Calculated properties

Compound; Case; Method; Remark; net number of Mo atoms deposited per unit area per cycle at 100 °C [atoms/nm²]; net number of Si atoms deposited per unit area per cycle at 100 °C [atoms/nm²]
MoOCl₄/Si₂Cl₆/H₂ thermal ALD of MoSi₂ on Mo/Si-terminated tetragonal MoSi₂(110); doses: 10 Pa for 2 s then 100 Pa for 10 s then 100 Pa for 10 s, with 5 s purges; a mean-field microkinetic model on optB88-vdW//rev-vdW-DF2 (worse than guessing on published processes); "this model missed its lab check; some by-products' volatility is assumed; no growth of MoSi2, with solid SiO2 favoured; that may be false, as this functional puts deposition too far uphill"; 0.00; 0.00